First-principles data

| crystal | space group | case | method | remark | result |
|---|---|---|---|---|---|
| monoclinic ZrO2 | P21/c | Bi on Zr's site, charge +1 | r2SCAN | such values missed their lab check | initial-state O 1s binding-energy shift from the perfect crystal (one atom 4.5 Å from the defect's centre) 0.24 eV |
| α-quartz silicon dioxide | - | missing oxygen atom complexed with a substitutional boron impurity at the silicon site, charge +1 | r2SCAN | such values missed their lab check; an unsure alignment | initial-state O 1s binding-energy shift from the perfect crystal (one atom 3.4 Å from the defect's centre) 0.49 eV; initial-state Si 2p binding-energy shift from the perfect crystal (one atom 3.7 Å from the defect's centre) 0.57 eV; initial-state Si 2p binding-energy shift from the perfect crystal (one atom 3.9 Å from the defect's centre) 0.98 eV; initial-state Si 2p binding-energy shift from the perfect crystal (one atom 4.1 Å from the defect's centre) 0.50 eV; initial-state O 1s binding-energy shift from the perfect crystal (one atom 4.1 Å from the defect's centre) 3.38 eV; initial-state O 1s binding-energy shift from the perfect crystal (one atom 4.7 Å from the defect's centre) 1.13 eV |